DFT results

With EAM (force field), we obtain for Fe5Ni7 (1 0 0) [C2/m] (d_slab = 15.8 Å) a surface formation energy of 1.7 J/m^2. With r2SCAN, we obtain for C2F4LuSc3 [Cm] (remark: doubtful: it relaxed to a cell whose proportions differ from the given one's by over 8%) a v_t (polycrystal) of 3.415 km/s and a Debye temperature (elastic) of 482.9 K. Calculations on an ultrathin sheet of BNbSe [R-3m] (1L nanosheet) with LDA yield an average DOS within approximately ±0.2 eV of the Fermi level of 0.247 states/eV per atom. Calculations on Al2Ni2Y (1 0 0) [I4/mmm] (d_slab = 6.0 Å) with HSE06 yield a work function Φ of 3.9 eV. With HSE06, we obtain for AsN2S2Y6 (1 1 0) [C2/m] (d_slab = 15.9 Å) (remark: doubtful: it includes the strain energy of another functional's geometry) a surface formation energy of 1.0 J/m^2. With r2SCAN, we obtain for Sc6Zr3S2O [C2/m] a heat of formation of -1.1 eV/atom. Calculations on a neutral missing nitrogen atom (v_N) in AuN2SbTi4 [P-6m2] (periodic cell with 32 atoms) with OFR2 yield an average DOS within approximately ±0.4 eV of the Fermi level of 0.707 states/eV per atom. With PBEsol, we obtain for substitutional copper on the platinum site (Cu_Pt) in AuCrPt2 [P4/mmm] (on 1 of 16 sublattice sites) a cell parameter a of 3.928 Å, a cell parameter along the c axis of 3.866 Å, an average nearest-neighbor distance at the 12-coordinate dopant site of 2.743 Å and a relative change in volume per atom of -0.508 %. With r2SCAN, we obtain for substitutional indium on the aluminum site (In_Al) in Al3CTa5 [P-31m] (on 1 of 18 sublattice sites) an average DOS within approximately ±0.4 eV of the Fermi level of 0.375 states/eV per atom. With PBEsol, we obtain for substitutional gallium on the germanium site (Ga_Ge) in AuBaGe2In [I4mm] (on 1 of 10 sublattice sites) a substitution energy of -0.1 eV. Calculations on tripotassium phosphide [P63/mmc] with SevenNet-0 (machine-learned potential) yield a volume of 36 Å³ per atom. Calculations on a neutral missing silver atom (v_Ag) (5-fold site) in Ag2CuO4P [P1] (32-site supercell, all Δμ = 0 relative to the elemental phases) with MACE-MPA-0 (machine-learned potential) yield an energy of formation of -0.2 eV.